{"formula": "Lu2Si3O3N4", "sg": "#113", "case": "(001) face", "xc": "DFT-r2SCAN", "remark": "may be polar", "surface energy [J m⁻²]": 3.22}
{"formula": "LaY3Hf2Ta2N10", "sg": "#6", "case": "(010) face", "xc": "DFT-PBEsol", "surface energy [J m⁻²]": 1.38}
{"formula": "Cu2ZrO4", "sg": "#88", "case": "(211) face", "xc": "r²SCAN+U", "surface energy [J m⁻²]": 1.39}
{"formula": "Cs2NaAs", "sg": "#63", "case": "(311) face", "xc": "r²SCAN+rVV10", "remark": "perhaps lowered by a distortion", "surface energy [J m⁻²]": 0.29}
{"formula": "V5Al2C3", "sg": "#166", "case": "(10-11) face", "xc": "DFT-r2SCAN", "surface energy [J m⁻²]": 2.49}
{"formula": "SrCa2N2", "sg": "C2/m", "case": "(30-2) surface", "xc": "DFT-r2SCAN", "surface energy [J m⁻²]": 0.68}
{"formula": "La2Ni2Se", "sg": "P63/mmc", "case": "(0001) surface", "xc": "DFT-r2SCAN", "surface energy [J m⁻²]": 1.02}
{"formula": "InSb2Se3S3", "sg": "#164", "case": "(11-22) face", "xc": "r²SCAN+rVV10", "surface energy [J m⁻²]": 0.40}